Crystal	Space group	Case	Functional	Remark	Result
bare TiO2 anatase (101) surface	-	surface Ti atom (bonded to 5 O, and to Cl of the adsorbate; 0.7 Å below the adsorbate-free surface's top heavy atom; one of 3 alike) beside the adsorbed product of the step MoO2Cl* → MoO2* + Cl* (earlier: MoO2Cl2 dissociates at its bond to Cl), adsorbed at an areal density of 0.86/nm²	r²SCAN+rVV10	the product may have lower forms	shortest bond length Ti-O 1.89 Å; longest bond length Ti-O 2.02 Å; bond length Ti-Cl (to the adsorbate) 2.44 Å
Re segregant at the Σ3 (112)[1-10] STGB in bcc W	-	areal solute density 1/0.74 nm⁻²	r2SCAN meta-GGA	not checked against measurements	free-surface segregation energy from a substitutional site in bulk W (negative if bound) (solute at its most stable site on either fracture surface) -0.41 eV
Cl_O in amorphous In-Zn oxide (In:Zn = 2:1)	-	O site, originally CN = 4 with r(O–Zn) = 1.96, 2.04 Å and r(O–In) = 2.13, 2.20 Å, EC − EF = 0, w.r.t. ½Cl2 and ½O2	HSE06 hybrid DFT	a learned potential made the glass; not checked against measurements; one site in one model	formation energy (charge +1) 1.50 eV
CH3CH(CH2)NC(CH2)NC(CH3)CH3 adsorbed on Ni/Si-terminated NiSi(111)	-	-	optB88-vdW//rev-vdW-DF2	the same calculation in rev-vdW-DF2 missed its lab check; the surface itself rearranges	formation energy (against CH4(g), NH3(g) and H2(g)) 5.55 eV
Al(CH3)3 adsorbed on the Al-terminated (001) face of θ-CuAl2 after chlorine preadsorption to 5.5 atoms per nm²	-	1.46 nm² surface supercell	RPBE//rev-vdW-DF2	the same calculation in rev-vdW-DF2 missed its lab check on clean surfaces; the surface itself rearranges; the layer rearranges into a higher form than its reference, and a lower one may exist; it binds differently on the clean surface	change in adsorption energy from the clean surface (positive if weaker) 0.27 eV
dehydrated amorphous SiO2 with strained, exposed Si sites and 1.4 free OH/nm²	-	C atom (in C5H7O2; bonded to O and 2 C; one of 2 alike) of reacted acetylacetone (enol) (split into C5H7O2 (on Si) and H (on O)), adsorbed at an areal density of 0.69/nm²	r²SCAN+rVV10	one small patch, and a learned potential made the glass; the surface is metastable, as it has a lower form; other products may be lower	bond length C-O 1.27 Å; shortest bond length C-C 1.41 Å; longest bond length C-C 1.49 Å; height above the adsorbate-free surface's top heavy atom -0.2 Å
Nb5Ni4P4	I4/m	r2SCAN structure	HSE06 hybrid DFT	-	product ρλ of resistivity and mean free path (constant mean free path, along a) 29.4 ×10⁻¹⁶ Ω m²; product ρλ of resistivity and mean free path (constant mean free path, along c) 20.6 ×10⁻¹⁶ Ω m²; product ρλ of resistivity and mean free path (constant mean free path, from the conductivity's mean over directions) 25.7 ×10⁻¹⁶ Ω m²
the gas-phase dissociative electron attachment e⁻ + GeCl3(O2CH) → GeCl3⁻ + O2CH	-	-	PBE0-D3(BJ)//ωB97X-D3(BJ)	not checked against measurements	thermochemical threshold energy at 0 K -0.17 eV
otherwise H-covered Si(001)-2×1 with rebonded SB steps	-	reaction SnCl4(g) → SnCl3* + Cl* (dissociative adsorption) at two neighbouring rebonded atoms at a step's foot (bare Si and bare Si), 4.73 nm² cell	HSE06-D3(BJ)//r²SCAN+rVV10	not checked against measurements	reaction energy (from the separated reactants to the product) -3.74 eV
gas-phase dissociation ReO(OMe) → Re(OMe) + O	-	-	PBE0-D3(BJ)//ωB97X-D3(BJ)	not checked against measurements	bond dissociation energy at 0 K 7.00 eV
Mo(110) (clean surface)	-	reaction MoO2Cl2 → MoO2Cl2* (between the inhibitors) at a full inhibitor layer of ethanethiol (bound by EtSH → C2H5S* + ½ H2; 5.9 per nm²), 1.54 nm² surface unit cell, gas-phase pressure of 10 Pa	transition-state theory on r²SCAN+rVV10	not checked against measurements; from a constrained structure, not a true saddle; the inhibitors move aside, over an unknown barrier; the top may be a constrained point on the way into the layer; with estimated vibrations	log10 of the reverse rate constant in s⁻¹ (400 °C) -5.7; log10 of the reaction probability per collision (400 °C) -2.2
(2×1)-reconstructed Si0.5Ge0.5(100) with each dimer atom capped by one Cl	-	reaction BCl3 → BCl2* + Cl* (with further changes of bonds, opening one of the surface's Si-Ge bonds), 1.22 nm² surface unit cell	optB88-vdW//r²SCAN+rVV10	not checked against measurements; one random arrangement of the alloy; other bonds change too	reaction energy (from the separated reactants to the adsorbed products) 0.70 eV
gas-phase dissociative ionization e⁻ + Ge(OEt)2 → Ge(OEt) + OEt⁺ (rearranged) + 2 e⁻	-	-	B2GP-PLYP-D3(BJ)//ωB97X-D3(BJ)	not checked against measurements	thermochemical threshold energy at 0 K 10.27 eV
Bi3Sr4	I-43d, #220	after r2SCAN structural relaxation	LAK	without dispersion, so weakly bound layers or chains may lie too far apart	mean Fermi velocity 2.53 ×10⁵ m/s
I in place of one Al atom 2.4 Å below the Al(111) surface	-	I relaxes off the site	rev-vdW-DF2	this method missed its lab check on pure metals; in this small cell a structure with slid planes lies lower	substitution energy (I taken from gaseous HI minus ½ H2, Al returned to solid Al) 1.63 eV; segregation energy (from the like site 4.7 Å deep, negative if this site is favored) -0.47 eV
bare monoclinic HfO2(-111)	-	C atom (bonded to 3 H and Al, and to Hf of the surface) of intact adsorbed AlMe2Cl, coverage 0.76 per nm²	PBEsol ΔSCF on r²SCAN+rVV10 geometries	not checked against measurements	core-level C 1s binding-energy shift (relative to C bonded to 3 H and Al in gaseous AlMe2Cl) -1.13 eV